{"formula": "TiNbGe2Si2", "sg": "C2", "xc": "PET-OMat-S (machine-learned potential)", "isotropic shear modulus μ (Hill approximation) [GPa]": 98.10, "Hill-averaged Young's modulus [GPa]": 238.5}
{"formula": "Pt2Ni2GeSi3", "sg": "Pm, No. 6", "xc": "WC", "calculated energy band gap [eV]": 0.00}
{"formula": "Mn3CdTe4", "sg": "P-3m1, No. 164", "xc": "DFT (r2SCAN)", "remark": "not the ground state", "DOS near EF (about ±0.2 eV) [states/eV per atom]": 0.378, "spin polarization around the Fermi energy [%]": 21.91, "highest spin magnetic moment among all atomic sites [μB]": 4.425}
{"formula": "Al3GaP4", "sg": "Pm", "xc": "DFT (PBEsol)", "bulk elastic modulus [GPa]": 86}
{"formula": "CdHgSSe", "sg": "R3m", "case": "(11-20) surface, 6.4 Å film", "xc": "DFT (PBEsol)", "surface energy σ [J/m^2]": 0.32}
{"formula": "Rb2S3", "sg": "Cmc2_1, No. 36", "case": "(100)-oriented surface, 7.6 Å film", "xc": "DFT (PBE)", "valence band maximum below the vacuum level [eV]": 4.36}
{"formula": "α-TiCl3", "xc": "HSEsol", "net magnetic moment μ [μB per atom]": 0.25}
{"formula": "CaCsCl3", "sg": "Cmmm, No. 65", "case": "lutetium-on-calcium substitution (LuCa), under -1.5% of biaxial strain in the (110) plane (on the ordered crystal's own axes), 1 in 6", "xc": "DFT (PBE)", "ΔE_sub [eV]": 2.63}
{"formula": "NiPt2Pd3SiGe2", "sg": "Pm, No. 6", "xc": "MACE-MPA-0 (machine-learned potential)", "volume per atom [Å³/atom]": 14.7}
{"formula": "Ta2O5", "sg": "Pbam, No. 55", "xc": "PBE0@PBE", "calculated max. energy gap near EF [eV]": 5.511, "calculated HOMO-LUMO gap [eV]": 5.511, "experimental value": "Ta2O5 (phase not stated): band gap = 4.0 eV (n-type)"}
{"formula": "Ge2SSe3", "case": "neutral vacancy on the selenium sublattice (VSe) (site 3 of 3) in a sheet, 36-atom cell", "xc": "DFT (r2SCAN)", "DOS near EF (about ±0.4 eV) [states/eV per atom]": 0.179}
{"formula": "PbSe", "sg": "Cmcm", "case": "sheet, 2 layers", "xc": "HSEsol", "electron affinity [eV]": 3.34, "experimental value": "PbSe (Fm-3m): electron affinity = 4.2 eV"}
{"formula": "BiSbTe3", "sg": "Cm, No. 8", "xc": "SevenNet-0+D3(BJ) (machine-learned potential)", "bulk elastic modulus [GPa]": 41}
{"formula": "InGaAlAsSb2", "sg": "C222", "xc": "DFT (PBEsol)", "DOS near EF (about ±0.4 eV) [states/eV per atom]": 0.378}
{"formula": "NbTa2C3", "sg": "P-3m1, No. 164", "case": "neutral vacancy on the carbon sublattice (VC) (next to 6 Ta), 24-atom cell, from the pure elements", "xc": "DFT (PBEsol)", "remark": "doubtful: it includes the strain energy of another functional's geometry", "E_form [eV]": 0.77}
{"formula": "FeB-type TiSi", "case": "neutral vacancy on the silicon sublattice (VSi), 32-atom cell", "xc": "DFT (PBEsol)", "DOS near EF (about ±0.4 eV) [states/eV per atom]": 0.557}